In3O2Sr9 (P-3m1), In_{Sr}^{×} (12-fold site), 28-atom cell, from the pure elements
functional: r2SCAN+SOC
defect formation energy: 0.88 eV

MgCd2Zn3S6 (Cm), neutral F interstitial, 36-atom cell, from the pure elements
functional: GGA-PBEsol
defect formation energy: -2.04 eV

MgLa2GeO6 (R-3), neutral Mg-on-La antisite, 30-atom cell, from the pure elements
functional: WC
remark: doubtful: it includes the strain energy of another functional's geometry
defect formation energy: 5.44 eV

GaLa3MnSe7 (P63), He_{i}^{×}, 24-atom cell, from the pure elements
functional: HSE06 hybrid DFT
remark: not the ground state; doubtful: it includes the strain energy of another functional's geometry
defect formation energy: 0.90 eV

Ti9VSi6 (P312), neutral Ti vacancy (site 1 of 4), 32-atom cell, from the pure elements
functional: r2SCAN+rVV10
defect formation energy: 2.93 eV

S4Se3Sn4Te (Pm), Vac_{S}^{×} (site 3 of 4), 24-atom cell, from the pure elements
functional: rVV10
defect formation energy: 1.14 eV

FeO4S (Pmn21), Vac_{O}^{×} (site 1 of 3), 24-atom cell, from the pure elements
functional: GGA-PBEsol
remark: not the ground state
defect formation energy: 2.48 eV

CGa6Zr10 (P-31m), B_{i}^{×}, 34-atom cell, from the pure elements
functional: r2SCAN meta-GGA
defect formation energy: -1.10 eV

MgBi4O8 (P-1), neutral Bi vacancy (site 1 of 3), 26-atom cell, from the pure elements
functional: mBEEF
remark: doubtful: it includes the strain energy of another functional's geometry
defect formation energy: 5.59 eV

Sn2Ge3SSe4 (Cm), neutral Ge vacancy (site 3 of 3), 30-atom cell, from the pure elements
functional: TM
remark: doubtful: it includes the strain energy of another functional's geometry
defect formation energy: 0.14 eV

Ge2HfZr (R-3m), Vac_{Ge}^{×}, 52-atom cell, from the pure elements
functional: r2SCAN meta-GGA
defect formation energy: 2.64 eV

NbPd6Sc (P4/mmm), Nb_{Sc}^{×}, 32-atom cell, from the pure elements
functional: PET-OMat-S (machine-learned potential)
defect formation energy: 2.49 eV

BiSe5Y6 (C2/m), N_{i}^{×}, 36-atom cell, from the pure elements
functional: HSE06 hybrid DFT
remark: doubtful: it includes the strain energy of another functional's geometry
defect formation energy: -1.63 eV

SrAu3Sn2 (P-1), neutral Au vacancy (12-fold site), 24-atom cell, from the pure elements
functional: HSE06 hybrid DFT
remark: doubtful: it includes the strain energy of another functional's geometry
defect formation energy: 0.35 eV

La2RhSi3 (P6/mmm), La_{Rh}^{×}, 24-atom cell, from the pure elements
functional: GGA-PBEsol
defect formation energy: 3.19 eV

Mn5Nb6Ru (Immm), Vac_{Mn}^{×} (site 1 of 3), 24-atom cell, from the pure elements
functional: HSE06 hybrid DFT
remark: doubtful: it includes the strain energy of another functional's geometry
defect formation energy: 0.73 eV